{"compound": "Ti(0001) with 3.4 I/nm² on the terrace", "system": "etch step *TiI + *I → TiI2(g) (the Ti is an adatom, and takes I from the terrace), 1.19 nm² cell", "method": "r2SCAN+rVV10", "remark": "r2SCAN+rVV10's magnetism here may be an artefact; the saddle may be that of another motion", "r(Ti-I) at the TS, bond formed [Å]": 3.96, "Ti–I separation at the saddle point (shortest of 3 bonds broken in the reaction) [Å]": 2.84, "Ti–I separation at the saddle point (longest of 3 bonds broken in the reaction) [Å]": 3.58, "lower bound for the TS imaginary mode (magnitude) [cm^-1]": 18}